Computed values

am-In2O3, O atom (bonded to 3 In; 3.89 Å from the defect) at interstitial H (charge -1; as H on metal; nearest metals In at 1.8 Å, In at 2.0 Å, In at 3.1 Å, In at 3.4 Å and In at 3.4 Å) by HSE06 on r2SCAN geometries (remark: such values missed their lab check; a learned potential made the glass; usually not the lowest form at this charge; includes a lasting rearrangement of the glass) → C_Q(¹⁷O) 4.84 MHz
gaseous NbOBr⁻, quartet, anion of: bromooxoniobium by B2GP-PLYP-D3(BJ)//ωB97X-D3(BJ) (remark: the doublet is spin-contaminated, so the true gap may differ much) → ΔE_el(quartet → doublet) 0.30 eV
amorphous In-Ga-Zn-O (In:Ga:Zn = 4:2:3), O atom (bonded to 1 In and 1 Ga; to 2 In and 1 Ga without the defect; 2.72 Å from the defect) at interstitial H (charge -1; as H on metal; nearest metals In at 1.7 Å, In at 2.1 Å, Zn at 2.9 Å, Ga at 3.0 Å and In at 3.1 Å) by DFT-r2SCAN (remark: such values missed their lab check; a learned potential made the glass; usually not the lowest form at this charge) → C_Q(¹⁷O) 4.18 MHz, quadrupolar asymmetry parameter η_Q 0.75
GaAs (F-43m) with Mg on 3.12% of the Ga sites (6.9×10²⁰ cm⁻³), periodic array of neutral dopants, at the undoped r2SCAN lattice, no spin-orbit coupling by TASK on r2SCAN geometries (remark: the same calculation in HSE06 missed its lab check) → absorption-edge blueshift 0.416 eV, optical effective mass of holes m*_opt 0.419 m0, plasma energy E_p without background dielectric screening 1.50 eV
gas-phase dissociative electron attachment e⁻ + MoO2(Me-amd)2 → MoO(Me-amd)2⁻ + O, Me-amd: N,N'-dimethylacetamidinato by ωB97M-V//ωB97X-D3(BJ) (remark: not checked against measurements) → thermodynamic energy threshold E_thr at 0 K 5.46 eV
gaseous MoCl2(NH2)⁻, anion of: amidodichloromolybdenum by ωB97M-V//ωB97X-D3(BJ) → multiplicity of the most stable spin state 5
gaseous WOCl4(SMe2), name: tetrachloro(dimethyl sulfide)oxotungsten by binary-encounter-Bethe (BEB) theory on Hartree-Fock orbitals with an ωB97M-V threshold (remark: not checked against measurements; Hartree-Fock's electronic state may differ from DFT's) → peak total electron-impact ionisation cross-section 25.4 Å², E(σ_max) for electron-impact ionization 75 eV
aqueous cleavage of the In-O bond of In(OH)2(H2O)-OZn(OH)(H2O)2 (a cluster model of an oxide of In, Ga, Zn or Sn, such as IGZO or ITO) by water, 3 further explicit waters, in pure water, hydrolysis by ωB97M-V/C-PCM//B3LYP-D4 (remark: this method missed its lab check; the change with temperature is unreliable; the metal has fewer neighbors than in many solids, so may react far more easily than its film; the metal may hold too few waters; ωB97M-V's barriers on metals are below measured ones; forms with a further bridge, which can be much lower, were left out) → log10 of the pseudo-first-order Eyring rate constant per bond in s⁻¹ at 80 °C in pure water 5.8, log10 of the pseudo-first-order Eyring rate constant per bond in s⁻¹ at 160 °C in pure water 7.1
polar orthorhombic (Pca21) HfO2 with Al on 3.12% of the cation sites and Ta on 3.12% of the cation sites, stress-free, one quasi-random Hf30AlTaO64 cell by DFT-HSE06 (remark: not checked against measurements) → mean high-frequency relative permittivity 4.42
amorphous Si2N2O, reaction Si-N + H2 → Si-H + H-N of one molecule with one Si-N bond, at one 1.77 Å bond picked for a low transition state, with the attacked Si bonded to 4 N, and the leaving N to 3 Si at angles of 120° and 132° to the bond by rev-vdW-DF2 on r2SCAN+rVV10 geometries (remark: barely checked against measurements; a learned potential made the glass; other bonds change too; probably about 0.2 eV too low, to judge by coupled cluster on molecules; the highest of 2 saddles) → energy of the activated complex relative to the free gas and the bare glass 1.23 eV, E_act with respect to the molecule's most favorable state next to the bond 0.66 eV
B at the Ir(111)/TaN(0001) coincidence interface with Ta-terminated WC-type TaN, most stable interstitial site, one solute atom per 1.02 nm², matched at 16:13 surface cells, rotated by 13.9°, TaN strained by 2.7% and 2.7% by DFT-r2SCAN (remark: not checked against measurements; an idealized interface, with no sites tried inside the TaN) → E_seg relative to an interstitial site in bulk Ir (negative if bound) -1.01 eV
gaseous MnH(CO)5, name: pentacarbonylhydridomanganese by binary-encounter-Bethe (BEB) theory on Hartree-Fock orbitals with an ωB97M-V threshold (remark: not checked against measurements; its ionization threshold is unsure; Hartree-Fock's electronic state may differ from DFT's) → electron-impact ionisation rate coefficient for Maxwellian electrons at kT = 2 eV 3.4e-16 m³/s, electron-impact ionisation rate coefficient for Maxwellian electrons at kT = 3 eV 2.3e-15 m³/s, electron-impact ionisation rate coefficient for Maxwellian electrons at kT = 5 eV 1.5e-14 m³/s, electron-impact ionisation rate coefficient for Maxwellian electrons at kT = 10 eV 8.4e-14 m³/s
YRu2P2 (I4/mmm), r2SCAN structure by HSE06 + Boltzmann transport with a constant relaxation time (remark: the same calculation in r2SCAN missed its lab check on Hall coefficients for a constant mean free path) → weak-field ordinary Hall coefficient at 295 K with the magnetic field along the a axis 4.87 ×10⁻¹⁰ m³/C, low-field ordinary R_H (295 K, H ∥ c) 2.12 ×10⁻¹⁰ m³/C, ordinary Hall effect (OHE) coefficient averaged over orientations at 295 K (weak field, negative for electrons) 3.95 ×10⁻¹⁰ m³/C
decomposition of chemisorbed or physisorbed CCN to surface-bound C2 and N on Al/Sc-terminated Al3Sc(111) by r2SCAN+rVV10//rev-vdW-DF2 (remark: not checked against measurements; the surface itself rearranges) → reaction energy E_rxn, non-interacting separate adsorbates -0.41 eV
a-Ta2O5 (4.7 OH/nm²), reaction O-[C4H12NSi]* + MoO2Cl2 → O-MoO2Cl* + [C4H12NSi]Cl at a full inhibitor layer of bis(dimethylamino)dimethylsilane (bound by SiMe2(NMe2)2 + H* → SiC4H12N* + C2H7N; 3.1 per nm²), less one molecule per cell,, 1.27 nm² cell by r2SCAN+rVV10 (remark: one patch of a glass that a learned potential made; the slab has a lower form) → Bader charge of the reacting O atom at the transition state -1.32 e, Bader charge of the reacting Si atom at the transition state 2.99 e, Bader charge of the reacting Mo atom at the transition state 2.59 e, Bader charge of the reacting Cl atom at the transition state -0.73 e
Ce-substituted Pca2₁ Hf0.5Zr0.5O2, 6.25% of cation sites, (111) film at 0% biaxial strain, one quasi-random Hf15Zr15Ce2O64 cell, uniform polarization reversal through the tetragonal structure by DFT (LDA) (remark: not checked against measurements) → ferroelectric switching barrier 45.0 meV per formula unit, ΔE between final and initial polarization states, E_final − E_initial, with dopants kept on their original sites 2.8 meV per formula unit, c-axis spontaneous polarization, half the polarization change on switching 53.7 μC cm⁻²